Nowotny–Juza lithium zinc arsenide (P = 3 GPa) was studied in PBEsol, where its softest optical mode frequency at q = 0 (negative if unstable) equals 198.4 cm⁻¹ and its Δn (n_e − n_o) equals 0.000.
CdPb₃S₂Se₂ (R3m) (-3% [11-20] uniaxial strain) was studied in r2SCAN, where its softest optical mode frequency at q = 0 (negative if unstable) equals 23.01 cm⁻¹.
Within r2SCAN, Li₂Rb₂GeO₄ (C2/m) (lattice fixed to that of Rb₂Li₂PbO₄) is found to have a softest optical mode frequency at q = 0 (negative if unstable) of -246.0 cm⁻¹, an average high-frequency dielectric constant of 3.366 and a static refractive index n(0) averaged over directions of 1.835.
niobium arsenide (NbAs) (I4₁md) (under biaxial strain of +2.4% in the (100) plane) was studied in rev-vdW-DF2, where its softest optical mode frequency at q = 0 (negative if unstable) equals 137.0 cm⁻¹.
β-tin (I4₁/amd) (under biaxial strain of -2% in the (110) plane) was studied in GFN1-xTB (tight binding), where its softest optical mode frequency at q = 0 (negative if unstable) equals -54.40 cm⁻¹.
zirconium titanium silicide (ZrTiSi) (I4/mmm) (under biaxial strain of +2.4% in the (001) plane, other dimensions fixed) was studied in r2SCAN, where its softest optical mode frequency at q = 0 (negative if unstable) equals 133.4 cm⁻¹.
Within HSEsol, InBi (P4/nmm) (+1.5% shear strain between [100] and [001]) is found to have a softest optical mode frequency at q = 0 (negative if unstable) of 42.79 cm⁻¹.
YCd₂PO₆ (R-3) was studied in r2SCAN, where its softest optical mode frequency at q = 0 (negative if unstable) equals 71.38 cm⁻¹, its average high-frequency dielectric constant equals 4.302, its static refractive index n(0) averaged over directions equals 2.074 and its Δn (n_e − n_o) equals -0.057.
Within rVV10, NiAsS₄ (C2/m) is found to have a softest optical mode frequency at q = 0 (negative if unstable) of 125.3 cm⁻¹.
Within r2SCAN+D3(BJ), W2MoS6 (Cm) (+1.2% biaxial strain in the (001) plane) is found to have a softest optical mode frequency at q = 0 (negative if unstable) of 112.3 cm⁻¹.
Within PET-OMAD-S (machine-learned potential), TiAgAl₅ intermetallic (P4/mmm) (remark: doubtful: it relaxed to a cell whose proportions differ from the given one's by over 8%) is found to have a softest optical mode frequency at q = 0 (negative if unstable) of 112.3 cm⁻¹.
Within PET-MAD-S 1.6 (machine-learned potential), lithium silver aluminum sulfide (LiAgAl₂S₄) (I-4) is found to have a softest optical mode frequency at q = 0 (negative if unstable) of 67.05 cm⁻¹.
chalcopyrite NaPN₂ (I-42d) was studied in PBEsol, where its softest optical mode frequency at q = 0 (negative if unstable) equals 149.9 cm⁻¹, its κ_l,avg (300 K) equals 15.41 W/mK, its lattice thermal conductivity parallel to c (300 K) equals 14.54 W/mK and its mean κ_lat of the monoisotopic crystal at T = 300 K equals 15.41 W/mK.
C3BrN (P21/m) (at 2 GPa) was studied in PBEsol+D3, where its softest optical mode frequency at q = 0 (negative if unstable) equals 57.77 cm⁻¹.
Within r2SCAN, Rh₃AsP (I2₁2₁2₁) (under biaxial strain of +2.4% in the (100) plane) is found to have a softest optical mode frequency at q = 0 (negative if unstable) of -80.09 cm⁻¹.
Mo2IrZn (P4/mmm) was studied in PBEsol, where its softest optical mode frequency at q = 0 (negative if unstable) equals 93.36 cm⁻¹.
Within PET-OMat-S (machine-learned potential), V₃W₅ intermetallic (Im-3m) (under biaxial strain of +1.5% in the (110) plane) is found to have a softest optical mode frequency at q = 0 (negative if unstable) of 135.9 cm⁻¹.
In₂Sr₃O₅Se (P4/mmm) was studied in r2SCAN, where its softest optical mode frequency at q = 0 (negative if unstable) equals -77.92 cm⁻¹.
Within BEEF-vdW, barium hafnium zirconium oxide (Ba₂HfZrO₆) (Fm-3m) (under biaxial strain of -3% in the (001) plane, other dimensions fixed) is found to have a softest optical mode frequency at q = 0 (negative if unstable) of -97.94 cm⁻¹.
Within r2SCAN, cobalt palladium zinc nitride (CoPdZn₂N) (P4/mmm) is found to have a softest optical mode frequency at q = 0 (negative if unstable) of 76.24 cm⁻¹.
V₃Ti₃C₂N₄ (P3m1) was studied in PBEsol, where its softest optical mode frequency at q = 0 (negative if unstable) equals 120.2 cm⁻¹.
Within r2SCAN, VIr intermetallic (Pmma) (lattice fixed to that of CrIr) is found to have a softest optical mode frequency at q = 0 (negative if unstable) of 86.78 cm⁻¹.
Within r2SCAN, francium lutetium sulfide (FrLuS₂) (P6₃/mmc) (lattice fixed to that of FrLuSe₂) is found to have a softest optical mode frequency at q = 0 (negative if unstable) of 25.79 cm⁻¹, an average high-frequency dielectric constant of 4.593, a static refractive index n(0) averaged over directions of 2.143 and a Δn (n_e − n_o) of -0.087.
Within r2SCAN, zirconium digermanide (ZrGe₂) (Fddd) (lattice fixed to that of TaGe₂) is found to have a softest optical mode frequency at q = 0 (negative if unstable) of 126.8 cm⁻¹.
Within r2SCAN, molybdenum aluminum germanide (MoAlGe) (P3₂12) (lattice fixed to that of MoSiGe) is found to have a softest optical mode frequency at q = 0 (negative if unstable) of 101.8 cm⁻¹.
TiNbPtAl₅ intermetallic (Pmm2) was studied in PBEsol, where its softest optical mode frequency at q = 0 (negative if unstable) equals 99.22 cm⁻¹, its dimensionless electron–phonon coupling λ_el-ph equals 0.289 and its electron mean free path λ (300 K) equals 6.630 nm.
Within PBEsol, K2FeGeTe4 (I-42m) (-1% uniaxial strain along [001]) is found to have a softest optical mode frequency at q = 0 (negative if unstable) of 42.39 cm⁻¹.
Within HSE06+D3, CaAgSCl (R-3m) is found to have a softest optical mode frequency at q = 0 (negative if unstable) of 53.33 cm⁻¹.
Zn₂MnBa₂As₂O₂ (I4/mmm) (under biaxial strain of -0.5% in the (001) plane) was studied in PBEsol, where its softest optical mode frequency at q = 0 (negative if unstable) equals 63.85 cm⁻¹.
BeZn3Te4 (P-43m) (+3% biaxial strain in the (001) plane, other dimensions held) was studied in PBEsol, where its softest optical mode frequency at q = 0 (negative if unstable) equals 57.58 cm⁻¹, its average high-frequency dielectric constant equals 8.719 and its static refractive index n(0) averaged over directions equals 2.953.
barium thallium tantalum oxide (Ba₂TlTaO₆) (Fm-3m) was studied in HSE06, where its softest optical mode frequency at q = 0 (negative if unstable) equals -88.31 cm⁻¹.
Pd6In3Hf2Ga (Cmmm) was studied in SevenNet-l3i5 (machine-learned potential), where its softest optical mode frequency at q = 0 (negative if unstable) equals -42.38 cm⁻¹.